Calculated properties

Sc4GeSe3 [I4/mmm]; r2SCAN; mean interband contribution to Im ε between 800 and 2500 nm 6.8; ⟨σ<sub>abs</sub>⟩/V over the 700–1350 nm band for a small sphere in H₂O 14.1 μm² per μm³; ⟨σ<sub>abs</sub>⟩/V over the 400–700 nm band for a small sphere in H₂O 16.7 μm² per μm³
B2 FeCo; r2SCAN; mean interband contribution to Im ε between 800 and 2500 nm 12.2; ⟨σ<sub>abs</sub>⟩/V over the 700–1350 nm band for a small sphere in H₂O 6.44 μm² per μm³; ⟨σ<sub>abs</sub>⟩/V over the 400–700 nm band for a small sphere in H₂O 13.3 μm² per μm³
Ba<sub>2</sub>Ti<sub>2</sub>O<sub>5</sub> [P4/mmm]; r2SCAN; mean interband contribution to Im ε between 800 and 2500 nm 13.2; ⟨σ<sub>abs</sub>⟩/V over the 700–1350 nm band for a small sphere in H₂O 19.2 μm² per μm³; ⟨σ<sub>abs</sub>⟩/V over the 400–700 nm band for a small sphere in H₂O 14.8 μm² per μm³
WFe<sub>22</sub>B<sub>6</sub> [F-43m]; r2SCAN; mean interband contribution to Im ε between 800 and 2500 nm 46.5; ⟨σ<sub>abs</sub>⟩/V over the 700–1350 nm band for a small sphere in H₂O 3.8 μm² per μm³; ⟨σ<sub>abs</sub>⟩/V over the 400–700 nm band for a small sphere in H₂O 12.9 μm² per μm³
Fe<sub>7</sub>Co<sub>2</sub> [P-3m1]; r2SCAN; mean interband contribution to Im ε between 800 and 2500 nm 27.2; ⟨σ<sub>abs</sub>⟩/V over the 700–1350 nm band for a small sphere in H₂O 5.4 μm² per μm³; ⟨σ<sub>abs</sub>⟩/V over the 400–700 nm band for a small sphere in H₂O 14.5 μm² per μm³
Fe<sub>4</sub>Zn<sub>5</sub> [I4/mmm]; r2SCAN; mean interband contribution to Im ε between 800 and 2500 nm 27.1; ⟨σ<sub>abs</sub>⟩/V over the 700–1350 nm band for a small sphere in H₂O 5.3 μm² per μm³; ⟨σ<sub>abs</sub>⟩/V over the 400–700 nm band for a small sphere in H₂O 18.5 μm² per μm³
TaNb<sub>3</sub>Ga<sub>2</sub>C<sub>2</sub> [P3m1]; r2SCAN; mean interband contribution to Im ε between 800 and 2500 nm 24.2; ⟨σ<sub>abs</sub>⟩/V over the 700–1350 nm band for a small sphere in H₂O 5.9 μm² per μm³; ⟨σ<sub>abs</sub>⟩/V over the 400–700 nm band for a small sphere in H₂O 10.7 μm² per μm³
Sc4PtGa3 [Pmm2]; r2SCAN; mean interband contribution to Im ε between 800 and 2500 nm 38.5; ⟨σ<sub>abs</sub>⟩/V over the 700–1350 nm band for a small sphere in H₂O 5.3 μm² per μm³; ⟨σ<sub>abs</sub>⟩/V over the 400–700 nm band for a small sphere in H₂O 20.3 μm² per μm³
Y<sub>3</sub>Ni<sub>4</sub>B<sub>4</sub>C<sub>3</sub> [I4/mmm]; r2SCAN; mean interband contribution to Im ε between 800 and 2500 nm 19.4; ⟨σ<sub>abs</sub>⟩/V over the 700–1350 nm band for a small sphere in H₂O 6.72 μm² per μm³; ⟨σ<sub>abs</sub>⟩/V over the 400–700 nm band for a small sphere in H₂O 16.9 μm² per μm³
Ni3Ti-type TiPt<sub>3</sub>; r2SCAN; mean interband contribution to Im ε between 800 and 2500 nm 36.7; ⟨σ<sub>abs</sub>⟩/V over the 700–1350 nm band for a small sphere in H₂O 2.4 μm² per μm³; ⟨σ<sub>abs</sub>⟩/V over the 400–700 nm band for a small sphere in H₂O 6.0 μm² per μm³
Fe<sub>4</sub>Al<sub>3</sub>Si [P4/mmm]; r2SCAN; mean interband contribution to Im ε between 800 and 2500 nm 37.2; ⟨σ<sub>abs</sub>⟩/V over the 700–1350 nm band for a small sphere in H₂O 6.7 μm² per μm³; ⟨σ<sub>abs</sub>⟩/V over the 400–700 nm band for a small sphere in H₂O 15.7 μm² per μm³
CrPt<sub>5</sub> [Cmmm]; r2SCAN+rVV10; mean interband contribution to Im ε between 800 and 2500 nm 75.8; ⟨σ<sub>abs</sub>⟩/V over the 700–1350 nm band for a small sphere in H₂O 2.5 μm² per μm³; ⟨σ<sub>abs</sub>⟩/V over the 400–700 nm band for a small sphere in H₂O 11.9 μm² per μm³
Mg<sub>2</sub>IrAl [F-43m]; r2SCAN; mean interband contribution to Im ε between 800 and 2500 nm 17.5; ⟨σ<sub>abs</sub>⟩/V over the 700–1350 nm band for a small sphere in H₂O 6.7 μm² per μm³; ⟨σ<sub>abs</sub>⟩/V over the 400–700 nm band for a small sphere in H₂O 21.8 μm² per μm³
VCoSb [F-43m]; r2SCAN; mean interband contribution to Im ε between 800 and 2500 nm 13.4; ⟨σ<sub>abs</sub>⟩/V over the 700–1350 nm band for a small sphere in H₂O 3.3 μm² per μm³; ⟨σ<sub>abs</sub>⟩/V over the 400–700 nm band for a small sphere in H₂O 9.1 μm² per μm³
BaMgIn<sub>3</sub> [I-4m2]; r2SCAN; mean interband contribution to Im ε between 800 and 2500 nm 25.8; ⟨σ<sub>abs</sub>⟩/V over the 700–1350 nm band for a small sphere in H₂O 5.2 μm² per μm³; ⟨σ<sub>abs</sub>⟩/V over the 400–700 nm band for a small sphere in H₂O 13.4 μm² per μm³
Zr<sub>8</sub>C<sub>5</sub> [R-3m]; r2SCAN; mean interband contribution to Im ε between 800 and 2500 nm 28.4; ⟨σ<sub>abs</sub>⟩/V over the 700–1350 nm band for a small sphere in H₂O 7.35 μm² per μm³; ⟨σ<sub>abs</sub>⟩/V over the 400–700 nm band for a small sphere in H₂O 16.1 μm² per μm³